We ran HISS on rock-salt tantalum(IV) carbide and found that its theoretical band gap is 0.00 eV.
We ran DFT-HSE06 on orthorhombic Pd1 Ti5 (Cmmm, no. 65) and found that its mean density of states in a window of roughly ±0.2 eV centred on EF is 0.885 states/eV per atom.
We ran DFT-PBEsol on tetragonal Ag1 Ca2 O4 Sc1 (P4/mmm, no. 123) and found that its theoretical band gap is 2.10 eV.
We ran DFT-PBEsol on hexagonal Al3 Ti4 (P6/mmm, no. 191) and found that its lowest Γ-point phonon frequency excluding acoustic modes (imaginary reported as negative) is 162.3 cm^-1.
We ran LAK on tetragonal Cr1 Ni4 (I4/m, no. 87) and found that its mean density of states in a window of roughly ±0.4 eV centred on EF is 1.261 states/eV per atom.
When trigonal In1 O8 Sc1 W2 (P-3m1, no. 164) (at 4 GPa) is calculated with DFT-r2SCAN, the lowest Γ-point phonon frequency excluding acoustic modes (imaginary reported as negative) is -56.99 cm^-1, the average high-frequency dielectric constant is 3.709, the zero-frequency electronic refractive index (directional average) is 1.926 and the double refraction (ne − no) is -0.108.
When cubic Pd1 Sc1 Sn1 (F-43m, no. 216) is calculated with r²SCAN+rVV10, the volume is 21.3 A^3/atom.
We ran HISS on Ir2CuAl4 (R-3m) (+0.75% shear strain between [1-100] and [11-20]) and found that its mean density of states in a window of roughly ±0.2 eV centred on EF is 0.150 states/eV per atom, its energy difference ΔE with respect to the unstrained lattice is 0.257 meV atom⁻¹ and its τ_shear is 0.743 GPa.
When tetragonal Cu1 Sn1 Sr1 (P4/nmm, no. 129) is calculated with DFT-PBEsol, the theoretical band gap is 0.00 eV.
When tetragonal magnesium carbodiimide (I-4m2, no. 119) is calculated with DFT (LDA), the total (electronic + ionic) dielectric constant is 5.7.
When orthorhombic Ir2 W1 (Cmcm, no. 63) (on the lattice of WNi2) is calculated with WC, the theoretical band gap is 0.00 eV.
We ran DFT-HSE06 on triclinic Bi1 Br5 I1 In1 K2 (P1, no. 1) and found that its mass per unit volume is 3.737 g/cc, its average nearest-neighbour interatomic distance is 3.014 Å, its a is 8.042 Å, its unit-cell edge length b is 8.186 Å, its cell parameter along the c axis is 8.470 Å and its mean nearest-neighbour (NN) distance of bromine for a coordination number of 4 is 3.230 Å.
We ran DFT (LDA) on Mg2NiAg3 (R-3m) and found that its formation energy per atom is -0.06 eV per atom.
When W4Nb3Mo (Cm) (+0.75% biaxial strain in the (001) plane) is calculated with rev-vdW-DF2, the theoretical band gap is 0.00 eV.
When monoclinic Bi1 Ge1 Se1 Te2 (C2, no. 5) is calculated with r²SCAN+D3(BJ), the mean nearest-neighbour distance of Te is 2.585 Å and the mean nearest-neighbour distance of Se is 2.379 Å.
When trigonal Al2 As6 B1 Ga3 (P3m1, no. 156) is calculated with CAM-B3LYP, the volume is 21.3 A^3/atom.
When rhombohedral Al1 Au1 La1 Pt1 (R3m, no. 160) is calculated with DFT-PBEsol, the lowest Γ-point phonon frequency excluding acoustic modes (imaginary reported as negative) is 93.43 cm^-1, the phonon-limited basal-plane resistivity at 300 K is 14.70 μΩ cm, the phonon-limited electrical resistivity ρc at 300 K is 36.13 μΩ cm, the electron-phonon coupling constant λ is 0.432 and the electronic mean free path ℓ at 300 K is 7.785 nm.
We ran SCAN+rVV10 on trigonal Hf1 Mg1 N2 (P3m1, no. 156) and found that its volume is 12.2 A^3/atom.
When orthorhombic Ca1 Sc1 Zn4 (Pmmm, no. 47) (-1% biaxial strain in the (001) plane) is calculated with DFT-r2SCAN, the lowest Γ-point phonon frequency excluding acoustic modes (imaginary reported as negative) is 95.26 cm^-1.
When trigonal S2 Se4 Sn3 (P3m1, no. 156) is calculated with DD-RSH-CAM, the theoretical direct gap Eg,dir is 1.871 eV.
We ran DFT-PBEsol on rhombohedral In4 P4 Se1 Zn1 (R3m, no. 160) and found that its compression modulus is 65 GPa.
We ran vdW-DF2 on cubic Al2 Pt1 Ru1 (Fm-3m, no. 225) and found that its theoretical band gap is 0.00 eV.
When tetragonal Au1 In1 Sn2 (P4/mmm, no. 123) is calculated with DFT-PBEsol, the formation energy per atom is 0.00 eV per atom.
We ran DFT-HSE06 on monoclinic Ag1 Cu3 Ir1 (Cm, no. 8) and found that its formation energy per atom is 0.10 eV per atom.